DFT results

cubic double perovskite TaYBa₂O₆ (uniaxially strained by +1% along [110]) was studied in PBE, where its lowest zone-centre optic mode frequency (negative when imaginary) equals -86.35 cm⁻¹, its mean high-frequency relative permittivity equals 4.606 and its zero-frequency electronic refractive index (directional average) equals 2.146.

Within MACE-MPA-0 (machine-learned potential), SnO (F-43m) (remark: doubtful: the cell is unstable against strain in DFT) is found to have an elastic stiffness coefficient c11 of 61.53 GPa, an elastic stiffness coefficient c12 of 61.37 GPa and an elastic stiffness coefficient c44 of -20.97 GPa.

Within r²SCAN+rVV10, cubic Al₁₂W (Im3̄) is found to have a mean density of states in a window of roughly ±0.4 eV centred on EF of 0.296 states/eV per atom.

Within GFN1-xTB (tight binding), monoclinic Ge₃Si (Cm) (biaxial ε∥ = -3%, (001) plane) is found to have a volume of 23.0 Å³ per atom.